PBEsol run on tetragonal CsMg4PAs2 (P4/mmm), neutral Cs self-interstitial (Cs_i), 32-atom cell, from the pure elements finished: E_f = 2.71 eV
PET-OMat-S (machine-learned potential) run on monoclinic In4AsSb3 (Pm), neutral As vacancy (VAs), 32-atom cell, from the pure elements finished: E_f = 2.04 eV
PBEsol run on hexagonal Zr3Nb2MoN6 (P-6m2), neutral Mo vacancy (VMo), 48-atom cell, from the pure elements finished: E_f = 0.93 eV
MACE-MPA-0 (machine-learned potential) run on Hf2FeIr2CoGa2 (P-4m2), neutral Ga-on-Fe antisite, 32-atom cell, from the pure elements finished: E_f = 0.57 eV
r²SCAN run on monoclinic Fe6CoPtNi4 (Cm), neutral Ni on the Fe site (NiFe) (site 2 of 6), 36-atom cell, from the pure elements finished: E_f = -0.15 eV
PBEsol run on rhombohedral Ti2Mo2C3 (R-3m), neutral C vacancy (VC) (next to 3 Mo and 3 Ti), 28-atom cell, from the pure elements finished: E_f = 1.87 eV
r²SCAN run on tetragonal CsO2, neutral O vacancy (VO), 24-atom cell, Cs-rich finished: E_f = 0.50 eV
r²SCAN+rVV10 run on cubic MnNi2Zn (Fm-3m), neutral Ni vacancy (VNi), 32-atom cell, from the pure elements finished: E_f = 1.36 eV
HSE06 run on triclinic SrPd2Bi2 (P-1), neutral Sr vacancy (VSr), 30-atom cell, from the pure elements (remark: doubtful: it includes the strain energy of another functional's geometry) finished: E_f = 3.37 eV
LDA run on Hg2Zn2SeTe3 (P3m1), neutral Hg vacancy (next to 1 Se and 3 Te), 32-atom cell, from the pure elements (remark: doubtful: it includes the strain energy of another functional's geometry) finished: E_f = 1.56 eV
HSE06 run on tetragonal ScVAu4 (P4/mmm), neutral Au on the Sc site (Au_Sc), 24-atom cell, from the pure elements (remark: doubtful: it includes the strain energy of another functional's geometry) finished: E_f = 2.99 eV
HSE06 run on rhombohedral TiNb5C3 (R3), neutral Ti vacancy (VTi), 36-atom cell, from the pure elements (remark: doubtful: it includes the strain energy of another functional's geometry) finished: E_f = 5.67 eV
PBEsol run on orthorhombic Ta13Nb3 (Amm2), neutral Ta vacancy (VTa) (site 3 of 7), 32-atom cell, Ta-rich finished: E_f = 3.00 eV
r²SCAN run on orthorhombic HfTiSi2O8 (Immm), neutral Si on the Ti site (SiTi), 48-atom cell, from the pure elements finished: E_f = 2.12 eV
r²SCAN run on rhombohedral Nb3N2 (R-3c), neutral Nb vacancy (VNb), 40-atom cell, Nb-rich finished: E_f = 2.16 eV
rev-vdW-DF2 run on tetragonal SrMg2Ir4Si4 (I-42m), neutral Mg vacancy (VMg), 33-atom cell, from the pure elements (remark: doubtful: it includes the strain energy of another functional's geometry) finished: E_f = 1.82 eV